First-principles data

Q: What does SOGGA11 give for NiSiP (F-43m, cubic)?
A: The cell volume per atom is 14.5 A^3/atom.

Q: What does DFT (PBEsol) give for Cd3SeSTe (C222_1, orthorhombic)?
A: The electron effective mass m* is 0.06 m_e.

Q: What does r2SCAN meta-GGA give for SnCuNb2 (P4/mmm, tetragonal)?
A: The room-temperature resistivity is 16.7 μΩ cm.

Task: estimate the HSE06 hybrid DFT result for GaNi2Co (P4/mmm, tetragonal) (-3% uniaxial strain parallel to [001]).
Answer: DOS within ~0.2 eV of EF 0.228 states/eV per atom, spin polarization ratio near the Fermi energy 9.95 % and highest spin magnetic moment among all atomic sites 1.874 Bohr magnetons

Task: estimate the MEAM (force field) result for Ni2FeMn3 (P4/mmm, tetragonal) (remark: doubtful: it relaxed to a cell whose proportions differ from the given one's by over 8%; without LO-TO splitting).
Answer: highest optical phonon frequency at Γ 302 cm^-1

Q: What does optB88-vdW give for Zn2CdBe2Te5 (R3m, rhombohedral)?
A: The cell volume per atom is 27.8 A^3/atom.

Task: estimate the r²SCANh result for lithium niobite (LiNbO2) (-2% uniaxial strain parallel to [11-20]).
Answer: calculated Eg^dir 2.252 eV

Task: estimate the r²SCAN+D3(BJ) result for Tl2CaO2 (R-3m, rhombohedral).
Answer: enthalpy of formation -1.77 eV atom⁻¹